Calculated properties

Crystal, System, Theory, Remark, Result
rutile TiO₂ with 2 Al_Ti and 1 V_O per 16-f.u. cell, "most stable candidate in the search, -1% biaxially strained (101) layer with P1 symmetry, rutile prototype axes", PBEsol on r²SCAN+rVV10 geometries, not checked against measurements; the rutile cell can't hold a distortion that may lower it; for one orientation of the dopants, average Born effective charge of O along the a axis -2.77 e; average Born dynamical charge of O along b -2.75 e; average Born effective charge of O along the c axis -3.43 e
BaSnO₃ with the perovskite structure, "stress-free, space group Pm-3m, pseudocubic axes a ≤ b ≤ c", PBEsol on r²SCAN+rVV10 geometries, not checked against measurements, average Born effective charge of O along the a axis -2.40 e; average Born dynamical charge of O along b -2.40 e; average Born effective charge of O along the c axis -2.40 e
rutile TiO₂ supercell (8 formula units) containing 2 interstitial H plus 1 Sr substituting for Ti, "lowest-energy configuration found, relaxed to zero stress, space group Cm, parent rutile axes with a ≤ b", PBEsol on r²SCAN+rVV10 geometries, not checked against measurements; the rutile cell is partly reconstructed, average Born effective charge of O along the a axis -2.53 e; average Born dynamical charge of O along b -2.67 e; average Born effective charge of O along the c axis -2.90 e; average Born effective charge of H along the a axis 0.63 e; average Born dynamical charge of H along b 0.44 e; average Born effective charge of H along the c axis 0.31 e
Ruddlesden-Popper phase Sr₄Ti₃O₁₀, "stress-free, space group Cmce, the ideal Ruddlesden-Popper cell's axes a ≤ b", PBEsol on r²SCAN+rVV10 geometries, not checked against measurements; its symmetry isn't settled, average Born effective charge of O along the a axis -3.13 e; average Born dynamical charge of O along b -3.13 e; average Born effective charge of O along the c axis -2.92 e
anatase TiO2 with 1 Dy for Ti and 1 F for O in 8 formula units, "lowest arrangement found, stress-free, space group Cm, the ideal anatase cell's axes a ≤ b", PBEsol on r²SCAN+rVV10 geometries, not checked against measurements; the anatase cell is probably only metastable, average Born effective charge of O along the a axis -2.83 e; average Born dynamical charge of O along b -3.24 e; average Born effective charge of O along the c axis -2.81 e; average Born effective charge of F along the a axis -3.54 e; average Born dynamical charge of F along b -0.88 e; average Born effective charge of F along the c axis -0.89 e
perovskite SrTiO3 with 1 Ti vacancy and 2 O vacancies in 4 formula units, "lowest arrangement found, stress-free, space group P1, pseudocubic axes a ≤ b ≤ c", PBEsol on r²SCAN+rVV10 geometries, not checked against measurements, average Born effective charge of O along the a axis -2.39 e; average Born dynamical charge of O along b -2.50 e; average Born effective charge of O along the c axis -2.49 e
anatase TiO2 with 1 Mg for Ti and 2 interstitial H in 16 formula units, "lowest arrangement found, stress-free, space group P1, the ideal anatase cell's axes a ≤ b", PBEsol on r²SCAN+rVV10 geometries, not checked against measurements, average Born effective charge of O along the a axis -3.08 e; average Born dynamical charge of O along b -3.09 e; average Born effective charge of O along the c axis -2.66 e; average Born effective charge of H along the a axis 0.57 e; average Born dynamical charge of H along b 0.73 e; average Born effective charge of H along the c axis 0.44 e
Y-doped anatase TiO₂ with 1 Y on the Ti sublattice and 1 H at interstitial sites per 16 f.u., "zero-stress geometry in Pm, lowest-energy atomic arrangement found, directions of the perfect anatase cell, taking a ≤ b", PBEsol on r²SCAN+rVV10 geometries, not checked against measurements, average Born effective charge of O along the a axis -3.07 e; average Born dynamical charge of O along b -3.14 e; average Born effective charge of O along the c axis -2.76 e; average Born effective charge of H along the a axis 0.49 e; average Born dynamical charge of H along b 0.64 e; average Born effective charge of H along the c axis 0.39 e
rutile TiO2 with 1 Al for Ti and 1 F for O in 8 formula units, "lowest arrangement found, (110) film clamped to the lattice of IrO2, space group Cm, the ideal rutile cell's axes a ≤ b", PBEsol on r²SCAN+rVV10 geometries, not checked against measurements, average Born effective charge of O along the a axis -2.89 e; average Born dynamical charge of O along b -2.89 e; average Born effective charge of O along the c axis -2.99 e; average Born effective charge of F along the a axis -1.64 e; average Born dynamical charge of F along b -1.64 e; average Born effective charge of F along the c axis -1.56 e
rutile TiO2 with 2 Y for Ti and 2 interstitial Li in 8 formula units, "lowest arrangement found, stress-free, space group Ima2, the ideal rutile cell's axes a ≤ b", PBEsol on r²SCAN+rVV10 geometries, not checked against measurements, average Born effective charge of O along the a axis -2.61 e; average Born dynamical charge of O along b -2.61 e; average Born effective charge of O along the c axis -2.88 e; average Born effective charge of Li along the a axis 1.12 e; average Born dynamical charge of Li along b 1.12 e; average Born effective charge of Li along the c axis 0.94 e
rutile TiO2 with 2 Al for Ti and 1 O vacancy in 12 formula units, "lowest arrangement found, stress-free, space group Pm, the ideal rutile cell's axes a ≤ b", PBEsol on r²SCAN+rVV10 geometries, not checked against measurements, average Born effective charge of O along the a axis -2.73 e; average Born dynamical charge of O along b -2.73 e; average Born effective charge of O along the c axis -3.35 e
rutile TiO₂ with 2 Ga_Ti and 1 V_O per 8-f.u. cell, "lowest-energy config. found, (110) film strained to match MoO₂, s.g. P1, ideal rutile axes a ≤ b", PBEsol on r²SCAN+rVV10 geometries, not checked against measurements; for one orientation of the dopants, average Born effective charge of O along the a axis -2.45 e; average Born dynamical charge of O along b -2.46 e; average Born effective charge of O along the c axis -3.04 e
a (100) superlattice of rutile TiO2 and ZrO2, "2 and 2 cation planes in turn, stress-free, space group Pc, the ideal rutile cell's axes", PBEsol on r²SCAN+rVV10 geometries, not checked against measurements, average Born effective charge of O along the a axis -2.89 e; average Born dynamical charge of O along b -2.92 e; average Born effective charge of O along the c axis -3.12 e
KTaO₃ with the perovskite structure, "(001) film, +2% biaxial epitaxial strain, Amm2, apc ≤ bpc", PBEsol on r²SCAN+rVV10 geometries, not checked against measurements, average Born effective charge of O along the a axis -2.94 e; average Born dynamical charge of O along b -2.95 e; average Born effective charge of O along the c axis -3.22 e
rutile TiO₂ supercell (8 formula units) containing 1 interstitial Li plus 1 La substituting for Ti, "lowest-energy config. found, stress = 0, SG P1, ideal rutile axes, a ≤ b", PBEsol on r²SCAN+rVV10 geometries, not checked against measurements; the rutile cell is partly reconstructed, average Born effective charge of O along the a axis -2.41 e; average Born dynamical charge of O along b -2.52 e; average Born effective charge of O along the c axis -3.16 e; average Born effective charge of Li along the a axis 1.04 e; average Born dynamical charge of Li along b 1.34 e; average Born effective charge of Li along the c axis 0.84 e
perovskite SrTiO₃ with 1 Zn and 2 Ta both substituting for Ti per 8 formula units, "zero-stress geometry in P1, lowest-energy atomic arrangement found, axes chosen so that apc ≤ bpc ≤ cpc", PBEsol on r²SCAN+rVV10 geometries, not checked against measurements; its symmetry isn't settled, average Born effective charge of O along the a axis -3.01 e; average Born dynamical charge of O along b -3.01 e; average Born effective charge of O along the c axis -2.92 e